PET-OMat-S (machine-learned potential) predicts that GaAlNAs [#156] has a formation energy per atom of -0.3 eV atom⁻¹.

GGA-PBEsol predicts that CNb2 [#164] has a bulk modulus of 234 GPa.

PET-OMAD-S (machine-learned potential) predicts that TiSi5N8 [#216] has a polycrystalline longitudinal elastic wave velocity vl of 10.83 km s⁻¹, a speed of sound (shear waves, polycrystal) of 6.142 km s⁻¹ and a Debye temperature derived from elastic moduli of 986.2 K.

GGA-PBE gives rutile SnO2 [P42/mnm] a lowest Γ-point phonon frequency excluding acoustic modes (imaginary reported as negative) of 110.4 cm⁻¹.

r²SCAN gives a 2D sheet of MoTe2 (remark: without LO-TO splitting) a highest-frequency Γ mode without LO–TO splitting of 293 cm⁻¹.

MACE-MPA-0 (machine-learned potential) predicts that Ba3Al2TiO8 [#8] (ε_biax = -0.5% in the (001) plane) has an average volume per atom of 15 Å³/atom.

GFN1-xTB (tight binding) gives NbWS4 [#164] (ε_biax = -1.5% in the (0001) plane) an electronic DOS in a window of about ±0.4 eV centered on the Fermi energy of 0.500 states/eV per atom.

rev-vdW-DF2 gives MnPbCl6 [#146] a harmonic mean of the directional hole effective masses of 2.968 m0 and a maximum atom-resolved spin moment of 2.800 Bohr magnetons.

GGA-PBEsol predicts that Ca3NCl3 [#221] has an average volume per atom of 22 Å³/atom.

r²SCAN+rVV10 gives Sr2SnRuO6 [#87] a net spin moment of 0.2 μ_B/atom.

SevenNet-l3i5 (machine-learned potential) gives AlInGa4N6 [#8] (under +2.25% shear between [100] and [010]) an E_strain of 1.616 meV per atom and a tangential stress of 1.890 GPa.

PET-OMat-S (machine-learned potential) gives InB3N2As2 [R3m] a formation energy per atom of 0.2 eV atom⁻¹.

GGA-PBEsol predicts that Cu4SnSiO8 [#12] has a formation energy per atom of -1.2 eV atom⁻¹.

r²SCAN gives ThO2 [#136] a ρ of 8.447 g/cc, a mean nearest-neighbour distance of 2.324 Å, a cell parameter a of 5.262 Å, a unit-cell edge length c of 3.749 Å and a shortest interatomic distance involving Th of 2.324 Å. Measurements on ThO2 (thorianite, Fm-3m) find a density of 9.7 g/cm³ (mineral specific gravity).

PBE+D3(BJ) predicts that Bi2Se3 [#62] (ε_biax = -2.4% in the (010) plane) has an E_strain of 6.667 meV per atom and a mean in-plane normal stress in the tension-positive convention of -1.692 GPa.

PET-OMAD-S (machine-learned potential) predicts that HfNb3N4 [#187] (-2.25% (10-10) biaxial strain, out-of-plane dimension fixed) has an E_strain of 23.31 meV per atom and a mean in-plane normal stress in the tension-positive convention of -16.43 GPa.

EAM (force field) gives FeCo7 [Cmm2] (remark: without LO-TO splitting) a highest-frequency Γ mode without LO–TO splitting of 317 cm⁻¹.

DFT-LDA gives Hg2AsBr [#160] a bulk modulus of 36 GPa.

HSE06@PBE gives LiBaGaP2 [#119] (-2% axial strain in the [001] direction) a theoretical electronic band gap of 0.9 eV.

GGA-PBEsol predicts that In2GaAlS6 [#8] has a ρ of 4.161 g/cc, a mean nearest-neighbour distance of 2.386 Å, a cell parameter a of 15.54 Å, a unit cell dimension b of 3.740 Å, a unit-cell edge length c of 7.298 Å and a conventional-cell β of 102.6 deg.

HSE gives SbGa3N2AsP [#8] a theoretical electronic band gap of 0.0 eV.

MACE-MPA-0 (machine-learned potential) gives Cr2Ir3Cu3 [#115] (external pressure of 15 GPa) an average volume per atom of 12 Å³/atom.

HSE06@PBE gives a 2D sheet of HfSn2SSe5 (uniaxial Δa/a0 = +1%, with a the shortest lattice vector) a theoretical electronic band gap of 1.1 eV.

RPBE predicts that PbGe7 [#156] has a formation energy per atom of 0.1 eV atom⁻¹.

DFT-LDA predicts that In3PAs2 [I-4m2] (remark: without LO-TO splitting) has a highest-frequency Γ mode without LO–TO splitting of 305 cm⁻¹.

rev-vdW-DF2 gives MgCdSnO3 [#99] an average volume per atom of 16 Å³/atom.

WC predicts that Pd2SeTe [#187] has a theoretical electronic band gap of 0.0 eV.

r²SCAN+D3(BJ) predicts that Sc3In2N5 [#139] has a harmonic mean of the directional hole effective masses of 0.494 m0, an arithmetic mean of the Voigt and Reuss shear moduli of 139.1 GPa, an E_VRH of 340.9 GPa, a c11 of 410.7 GPa and a c12 of 82.30 GPa.

GLLB-SC predicts that Cd3MgSe3Te [#156] has a harmonic mean of the directional hole effective masses of 0.440 m0.

DFT-LDA gives HfPtS4 [P2/m] (+1.5% biaxial strain in the (100) plane, other dimensions held) an E_strain of 4.235 meV per atom and a mean in-plane normal stress in the tension-positive convention of 2.435 GPa.

GGA-PBE gives Sc2InN3 [#164] an E_rel (reference: C2/m ordering, 44% unlike pairs) of -5.282 meV per atom.

GGA-PBEsol gives a 2D sheet of WSSe (uniaxial strain of +3% in the sheet plane, transverse to the shortest primitive vector) a harmonic mean of the directional hole effective masses of 0.413 m0, an E_strain of 10.28 meV per atom and a 2D uniaxial stress σ (positive in tension) of 3.664 N/m.